Calculated properties

- stannum indium sulfide (In4SnS8) (R3m): DFT-r2SCAN rigidity modulus 22.4 GPa, E 59.2 GPa, Poisson's ratio (μ) 0.32, ρ 4.48 g cm⁻³, bulk modulus −V(∂P/∂V) 55.9 GPa, universal anisotropy index A^U 1.7
- Ba1 In1 Mg1 (P4/nmm): DFT-r2SCAN rigidity modulus 16.3 GPa, E 40.7 GPa, Poisson's ratio (μ) 0.25, ρ 4.44 g cm⁻³, bulk modulus −V(∂P/∂V) 26.7 GPa, universal anisotropy index A^U 0.31
- ordered LaCu2As0.5P1.5 (P-4m2): DFT-r2SCAN rigidity modulus 44.1 GPa, E 116 GPa, Poisson's ratio (μ) 0.32, ρ 6.77 g cm⁻³, bulk modulus −V(∂P/∂V) 108 GPa, universal anisotropy index A^U 0.49
- ScIr2 (P63/mmc): DFT-r2SCAN rigidity modulus 84.5 GPa, E 227 GPa, Poisson's ratio (μ) 0.34, ρ 14.4 g cm⁻³, bulk modulus −V(∂P/∂V) 239 GPa, universal anisotropy index A^U 1.7
- RbZn4(BO3)3 (P2/c): DFT-r2SCAN rigidity modulus 24.2 GPa, E 64.3 GPa, Poisson's ratio (μ) 0.33, ρ 4.00 g cm⁻³, bulk modulus −V(∂P/∂V) 53.9 GPa, universal anisotropy index A^U 1.9
- Y2Pt3Al5 (Cmc21): DFT-r2SCAN rigidity modulus 50.2 GPa, E 133 GPa, Poisson's ratio (μ) 0.32, ρ 8.27 g cm⁻³, bulk modulus −V(∂P/∂V) 122 GPa, universal anisotropy index A^U 0.22
- Ba2 C1 Fe4 P3 (Amm2): DFT-r2SCAN rigidity modulus 48.9 GPa, E 118 GPa, Poisson's ratio (μ) 0.21, ρ 5.61 g cm⁻³, bulk modulus −V(∂P/∂V) 67.8 GPa, universal anisotropy index A^U 0.33
- ordered SrAg2Sb1.5As0.5 (P-4m2): r2SCAN+rVV10 rigidity modulus 18.4 GPa, E 50.3 GPa, Poisson's ratio (μ) 0.37, ρ 7.02 g cm⁻³, bulk modulus −V(∂P/∂V) 64.1 GPa, universal anisotropy index A^U 0.08
- Cl1 H2 O2 Tm1 (Pnma): r2SCAN+rVV10 rigidity modulus 38.9 GPa, E 97.5 GPa, Poisson's ratio (μ) 0.25, ρ 5.89 g cm⁻³, bulk modulus −V(∂P/∂V) 62.3 GPa, universal anisotropy index A^U 0.72
- Fe2 N1 Ta4 (Fd-3m): DFT-r2SCAN rigidity modulus 134 GPa, E 338 GPa, Poisson's ratio (μ) 0.27, ρ 14.4 g cm⁻³, bulk modulus −V(∂P/∂V) 241 GPa, universal anisotropy index A^U 0.02
- Ba2 F6 O2 (P-1): DFT-r2SCAN rigidity modulus 12.2 GPa, E 33.2 GPa, Poisson's ratio (μ) 0.36, ρ 4.05 g cm⁻³, bulk modulus −V(∂P/∂V) 34.0 GPa, universal anisotropy index A^U 2.1
- Al1 Ba2 In1 Se5 (Cmc2_1): r2SCAN+rVV10 rigidity modulus 17.2 GPa, E 45.5 GPa, Poisson's ratio (μ) 0.32, ρ 5.26 g cm⁻³, bulk modulus −V(∂P/∂V) 39.9 GPa, universal anisotropy index A^U 2.3
- Mo2 Nb3 Ti2 (C2/m): DFT-r2SCAN rigidity modulus 38.6 GPa, E 108 GPa, Poisson's ratio (μ) 0.40, ρ 7.97 g cm⁻³, bulk modulus −V(∂P/∂V) 172 GPa, universal anisotropy index A^U 0.82
- Fe9 La2 Zr1 (R-3m): DFT-r2SCAN rigidity modulus 39.2 GPa, E 105 GPa, Poisson's ratio (μ) 0.33, ρ 7.60 g cm⁻³, bulk modulus −V(∂P/∂V) 105 GPa, universal anisotropy index A^U 0.08
- Ca1 La5 Zn4 (P4/mmm): DFT-r2SCAN rigidity modulus 19.9 GPa, E 50.4 GPa, Poisson's ratio (μ) 0.27, ρ 5.63 g cm⁻³, bulk modulus −V(∂P/∂V) 35.3 GPa, universal anisotropy index A^U 1.0
- La3 N1 Zn1 (Pnma): r2SCAN+rVV10 rigidity modulus 27.9 GPa, E 73.4 GPa, Poisson's ratio (μ) 0.32, ρ 6.46 g cm⁻³, bulk modulus −V(∂P/∂V) 66.1 GPa, universal anisotropy index A^U 0.13
- Ca3La2Ir3O14 (C2/m): DFT-r2SCAN rigidity modulus 75.4 GPa, E 194 GPa, Poisson's ratio (μ) 0.29, ρ 6.85 g cm⁻³, bulk modulus −V(∂P/∂V) 150 GPa, universal anisotropy index A^U 0.16
- layered perovskite K2MgF4: DFT-r2SCAN rigidity modulus 28.4 GPa, E 72.3 GPa, Poisson's ratio (μ) 0.27, ρ 2.88 g cm⁻³, bulk modulus −V(∂P/∂V) 53.5 GPa, universal anisotropy index A^U 0.57 [expt.: density = 2.88 g/cm³ (pycnometry)]
- Ga3 Mg2 Pd4 (C2/m): DFT-r2SCAN rigidity modulus 34.8 GPa, E 94.0 GPa, Poisson's ratio (μ) 0.35, ρ 8.09 g cm⁻³, bulk modulus −V(∂P/∂V) 100 GPa, universal anisotropy index A^U 1.6
- Hf2 Ru1 V3 (R-3m): DFT-r2SCAN rigidity modulus 59.8 GPa, E 162 GPa, Poisson's ratio (μ) 0.36, ρ 10.5 g cm⁻³, bulk modulus −V(∂P/∂V) 186 GPa, universal anisotropy index A^U 0.07
- Cu2 Ga2 Mg1 Y1 (P-3m1): DFT-r2SCAN rigidity modulus 51.8 GPa, E 130 GPa, Poisson's ratio (μ) 0.26, ρ 6.06 g cm⁻³, bulk modulus −V(∂P/∂V) 86.8 GPa, universal anisotropy index A^U 0.24
- Cs6K7 (P63/mmc): DFT-r2SCAN rigidity modulus 1.3 GPa, E 3.3 GPa, Poisson's ratio (μ) 0.28, ρ 1.40 g cm⁻³, bulk modulus −V(∂P/∂V) 2.5 GPa, universal anisotropy index A^U 0.32
- ordered CaTe0.5Se0.25S0.25 (P2/m): r2SCAN+rVV10 rigidity modulus 32.9 GPa, E 80.6 GPa, Poisson's ratio (μ) 0.22, ρ 3.91 g cm⁻³, bulk modulus −V(∂P/∂V) 48.8 GPa, universal anisotropy index A^U 0.38
- Cs1 F11 Sb2 (P2_1/c): DFT-r2SCAN rigidity modulus 5.9 GPa, E 14.9 GPa, Poisson's ratio (μ) 0.26, ρ 4.06 g cm⁻³, bulk modulus −V(∂P/∂V) 10.0 GPa, universal anisotropy index A^U 1.1
- Ag1 Co1 Te2 (R-3m): r2SCAN+rVV10 rigidity modulus 14.3 GPa, E 39.8 GPa, Poisson's ratio (μ) 0.40, ρ 7.18 g cm⁻³, bulk modulus −V(∂P/∂V) 59.1 GPa, universal anisotropy index A^U 13
- La3 Pd4 Zn4 (Immm): DFT-r2SCAN rigidity modulus 18.7 GPa, E 52.3 GPa, Poisson's ratio (μ) 0.40, ρ 8.14 g cm⁻³, bulk modulus −V(∂P/∂V) 85.5 GPa, universal anisotropy index A^U 3.7
- KAg2FeV2O8 (P-3): r2SCAN+U rigidity modulus 31.3 GPa, E 84.2 GPa, Poisson's ratio (μ) 0.35, ρ 4.75 g cm⁻³, bulk modulus −V(∂P/∂V) 85.4 GPa, universal anisotropy index A^U 0.69
- Ca2 La1 Zn6 (P6/mmm): DFT-r2SCAN rigidity modulus 21.4 GPa, E 56.0 GPa, Poisson's ratio (μ) 0.31, ρ 5.09 g cm⁻³, bulk modulus −V(∂P/∂V) 45.7 GPa, universal anisotropy index A^U 0.76
- Al3 Au1 Ni1 Pd1 Zr3 (P-6): DFT-r2SCAN rigidity modulus 57.9 GPa, E 153 GPa, Poisson's ratio (μ) 0.32, ρ 7.61 g cm⁻³, bulk modulus −V(∂P/∂V) 146 GPa, universal anisotropy index A^U 1.5
- Ni3Sn-type Mg0.75Cd0.25: DFT-r2SCAN rigidity modulus 25.7 GPa, E 64.9 GPa, Poisson's ratio (μ) 0.26, ρ 3.60 g cm⁻³, bulk modulus −V(∂P/∂V) 45.7 GPa, universal anisotropy index A^U 0.17
- Co3 Ni1 P4 Y2 (P-4m2): DFT-r2SCAN rigidity modulus 89.9 GPa, E 228 GPa, Poisson's ratio (μ) 0.27, ρ 6.44 g cm⁻³, bulk modulus −V(∂P/∂V) 162 GPa, universal anisotropy index A^U 0.13
- Ba4 In1 Sr1 (P4/mmm): DFT-r2SCAN rigidity modulus 7.9 GPa, E 19.3 GPa, Poisson's ratio (μ) 0.23, ρ 3.70 g cm⁻³, bulk modulus −V(∂P/∂V) 12.0 GPa, universal anisotropy index A^U 0.05